Simulation summary

Formula, System, Method, "Band gap of the bands used, in HSE06 with spin-orbit coupling, negative for an overlap [eV]"
chalcopyrite MgSnP2, "temperature: 900, bands: hse06, doping: 20", r2SCAN's bands fitted to HSE06's (with spin-orbit coupling), 2.09